Computed values

BiSbSe3, point defect Ti_Bi in a sheet, 1-in-4 replacement by PBE (remark: doubtful: it includes the strain energy of another functional's geometry) => ΔE_sub -1.36 eV
(11-20)-oriented hcp elemental rhodium surface in #194, 9.5-Å-thick slab by rev-vdW-DF2 => density of states N(E) averaged over approximately EF ± 0.2 eV 1.867 states/eV per atom
Sn7Ge3Si2 in #156, point defect Ga_Sn (site 5 of 7), 4.76% Ga substitution by PBE => unit-cell parameter a 4.383 angstrom, lattice parameter c 21.64 angstrom, ⟨dNN⟩ (dopant site, 4-fold coordination) 2.633 angstrom, volume change per atom -1.460 %
(101)-oriented copper monoxide surface in #131, 7.7-Å-thick slab by PBE => mean nearest-neighbour distance 1.880 angstrom, slab thickness between the outermost nuclei 6.214 angstrom, separation of the closest pair of atoms 1.843 angstrom
Hf3CN2 in #164, point defect O_C, 1-in-4 replacement by MACE-MPA-0 (machine-learned potential) => ΔE_sub -3.15 eV
(010)-oriented ordered Hf0.5Zr0.5O2 surface in #7, 5.3-Å-thick slab by PBE => calculated energy band gap 3.95 eV
TiNbSi4 in Amm2 by PBEsol => volume per atom 14.3 Å^3/atom
ordered Cd0.5Hg0.5Te in #115, point defect Ga_Cd, 1-in-8 replacement by PBEsol (remark: doubtful) => ΔE_sub 0.78 eV